At the r2SCAN+rVV10 level, Zn2SnO3(CO3) (P-1) shows a net magnetic moment μ of 0.00 μB/atom. According to r2SCAN+U+rVV10, Co3ZrO5 (P21/c) has a net magnetic moment μ of 0.00 μB/atom. According to r2SCAN+rVV10, CuGaMoO<sub>5</sub> (Pca2<sub>1</sub>) has a net magnetic moment μ of 0.00 μB/atom. At the HSEsol level, K<sub>2</sub>Na<sub>7</sub>Sb<sub>3</sub> (I4/mmm) shows a net magnetic moment μ of 0.00 μB/atom.